compound  symmetry  case  functional  ⁶⁹Ga quadrupole coupling constant [MHz]  Voronoi spin population of the atom [electrons]
alpha-GaN  -  Tc incorporated on the Ga sublattice, charge +2, spin 1, about C3v symmetry, nucleus: Ga with 4 N at 1.94 to 1.95 Å, 5.24 Å from the atom with the most spin  DD-PBE0 on HSE06 geometries  -1.89  0.000
beta-Ga2O3  C2/m  Re on Ga's site, charge +2, spin 1, on the Ga site with 6 O at a mean 2.00 Å, about C1 symmetry, nucleus: Ga with 6 O at 1.90 to 2.19 Å, 3.18 Å from the atom with the most spin  r²SCAN on HSE06 geometries  13.0  0.009